Calculated properties

formula  symmetry  theory  computed direct band gap [eV]  computed SOC-corrected band gap [eV]  computed smallest direct gap including spin–orbit coupling (SOC) [eV]
Bi2TeSeI2  Pm  HSE06 hybrid DFT  2.00  0.79  0.92
F2OSn  Pca21  HSE06 hybrid DFT  4.15  4.15  4.15